Calculations on ordered CdHf0.5Ti0.5O3 (space group #146) (+2% isotropic strain within the (0001) plane) with PET-OMat-S (machine-learned potential) yield an energy relative to the unstrained cell of 9.399 meV/atom and a mean in-plane stress, positive in tension of 6.023 GPa.